Calculated properties

formula & symmetry & system & method & remark & result \\
\hline
cubic AsF6LiRb2 & Fm-3m & -2.4% [001] uniaxial strain & hybrid DFT (HSE06) & doubtful & mean electron effective mass 1.38 m_e \\
Sc2W2BC2 & P1 & +0.8% biaxial strain in the (001) plane & DFT-PBEsol & - & volume 13.2 Å³/atom \\